* tetragonal Gd₂Pd₂Cd in No. 127: r2SCAN net moment 0.00 μB/atom
* Pt3In7 in Im-3m: PBEsol net moment 0.00 μB/atom
* rhombohedral Al₃₁HfO₄₈ in No. 146: r2SCAN (remark: the magnetic order is undecided) net moment 0.01 μB/atom
* triclinic Bi₁₄PdBr₁₆ in No. 2: r2SCAN+rVV10 net moment 0.00 μB/atom
* hexagonal ZrCoSn in No. 189: r2SCAN net moment 0.00 μB/atom
* Fe2VGa in Fm-3m: r2SCAN net moment 0.00 μB/atom
* orthorhombic ordered Mg₀.₂₅Zn₀.₇₅O in No. 31: HSE06 net moment 0.00 μB/atom
* monoclinic NiAsSe₃ in No. 12: r2SCAN+rVV10 net moment 0.00 μB/atom
* monoclinic KMgAsO₄ in No. 4: r2SCAN net moment 0.00 μB/atom
* tetragonal Y₂SiTe in No. 141: r2SCAN+rVV10 net moment 0.00 μB/atom
* cubic ZrAl₂ in No. 227: r2SCAN net moment 0.00 μB/atom
* YBi23Ge2O40 in P1: r2SCANh net moment 0.00 μB/atom
* hexagonal SrCuP in No. 194: r2SCAN net moment 0.00 μB/atom
* tetragonal Sr₂Ag₂NiO₂Se₂ in No. 139: r2SCAN+rVV10 net moment 0.00 μB/atom
* rhombohedral MnTi₃V₈O₂₈ in No. 148: r2SCAN net moment 0.00 μB/atom
* orthorhombic CaCu₂Al₅ in No. 71: r2SCAN net moment 0.00 μB/atom
* monoclinic Mg₁₆Ge₇Si₈CN₃₂ in No. 8: r2SCANh net moment 0.00 μB/atom
* orthorhombic Zr₂W₃Si₄ in No. 62: r2SCAN net moment 0.00 μB/atom
* SnP2O6 in Pbca: r2SCAN+rVV10 net moment 0.00 μB/atom
* orthorhombic Ba₄Cu in No. 64: optB86b-vdW net moment 0.00 μB/atom
* K2InBi2 in C2/m: r2SCAN+rVV10 net moment 0.00 μB/atom
* tetragonal Fe₃Co in No. 123: r2SCAN net moment 2.47 μB/atom; vs measured: Fe3Co (phase not stated): saturation moment per atom 2.5 μB (approximate peak value of Fe-Co alloys near this composition)
* triclinic Zn₁₆RhSi₁₅O₄₈ in No. 1: r2SCAN (remark: the magnetic order is undecided) net moment 0.01 μB/atom
* orthorhombic CdGaSbTe in No. 24: r2SCAN net moment 0.00 μB/atom